Formula  System  Method  Remark  Result
a-SiO<sub>2</sub> slab with 4.1 surface OH per nm²  tetraisopropoxohafnium adsorbed on a full inhibitor layer of bis(dimethylamino)dimethylsilane (bound by SiMe2(NMe2)2 + H* → SiC4H12N* + C2H7N; 2.1 per nm²), less one molecule per cell,, 1.45 nm² cell  transition-state theory on HSE06-D3(BJ)//r2SCAN+rVV10  not checked against measurements; crowded by its periodic images; one patch of a glass that a learned potential made; the reference layer relaxed to a lower form; the slab has a lower form; with estimated vibrations  Arrhenius activation energy E<sub>a</sub>,des for desorption of the intact molecule, T = 250 °C 1.20 eV; log10 of the molecular desorption rate constant in s⁻¹ at 150 °C 5.5; log10 of the molecular desorption rate constant in s⁻¹ at 250 °C 8.3; log10 of the molecular desorption rate constant in s⁻¹ at 350 °C 10.1
hydroxylated m-ZrO<sub>2</sub>(-111) surface (4.5 bridging OH/nm²)  tetrakis(dimethylamido)molybdenum adsorbed, 1.33 nm² cell  transition-state theory on HSE06-D3(BJ)//r2SCAN+rVV10  not checked against measurements; includes a rearrangement of the surface  Arrhenius activation energy E<sub>a</sub>,des for desorption of the intact molecule, T = 250 °C 1.65 eV; log10 of the molecular desorption rate constant in s⁻¹ at 150 °C 2.7; log10 of the molecular desorption rate constant in s⁻¹ at 250 °C 6.5; log10 of the molecular desorption rate constant in s⁻¹ at 350 °C 9.1; log10 of the molecular desorption rate constant in s⁻¹ at 450 °C 10.9